PBEsol ΔSCF on HSE06 geometries predicts that a Hf atom (bonded to 6 O at 2.04 to 2.24 Å; 2.3 Å from the defect's centre; 3.7 Å into the amorphous HfO2 from the interface) at an O vacancy (charge +1; spin moment 1 μB; 4.1 Å into the amorphous HfO2 from the interface) in a stack of amorphous Al2O3 capped with amorphous HfO2 (remark: atoms' shifts narrowly missed their lab check; one small model of the interface; includes a wider rearrangement of the stack; the frozen core made Hf's shifts 21% too large in test molecules) has an initial-state part of ΔEB(Hf 4f) w.r.t. the mean EB of interior sites in amorphous HfO2 with the defect absent of 0.13 eV. PBEsol ΔSCF on HSE06 geometries gives a Hf atom (bonded to 6 O at 2.04 to 2.29 Å; 2.2 Å from the defect's centre; 1.4 Å into the monoclinic HfO2 from the interface) at an O vacancy (charge +1; spin moment 1 μB; 1.5 Å into the monoclinic HfO2 from the interface) in a stack of m-HfO2(001)/a-SiO2 heterostructure (remark: atoms' shifts narrowly missed their lab check; one small model of the interface; the frozen core made Hf's shifts 21% too large in test molecules) an initial-state component of the Hf 4f CLS vs. the mean line in the interior of pristine m-HfO2 of 1.17 eV and a final-state component of the Hf 4f CLS vs. the mean line in the interior of pristine m-HfO2 of -0.34 eV. r²SCAN ΔSCF gives interstitial ruthenium (Ru_i) in monoclinic hafnium(IV) oxide (space group P21/c, monoclinic) (charge 0, atom: Hf with 7 O at 2.13 to 2.26 Å and 1 Ru at 2.46 Å, 2.5 Å from the defect) (remark: such values missed their lab check, which had only other elements; the frozen core may make Hf's shifts 10 to 20% too large) an initial-state contribution to the Hf 4f core-level shift relative to the perfect crystal of -0.28 eV.